crystal  case  theory  remark  result
clean InAs(001) beta2(2x4)  reaction PH2C(CH3)3(g) → PHC(CH3)3* + H* (dissociative adsorption) at the two atoms of one dimer (bare As and bare As), top-layer dimer, 2.96 nm² cell  transition-state theory on RPBE//r2SCAN+rVV10  r2SCAN+rVV10 missed its lab check on barriers; the adsorbed state is at another site  log10 of the rate constant of crossing the barrier in s⁻¹ (from the adsorbed state, 400 °C) 1.2
hydroxylated m-HfO2(-111) with 2.3 terminal and 2.3 bridging OH groups per nm²  band of the bend of OH bonded to two Hf (the higher in wavenumber of 2 such; 2 modes per cell) at the reacting site before the step O-H* + MoOCl4 → O-MoOCl3* + HCl, A_cell = 1.3 nm²  GGA-PBEsol  not checked against measurements; other bonds also changed, which the equation doesn't show; rough, from few k-points  infrared intensity (per cell, summed over both in-plane directions) 220 km/mol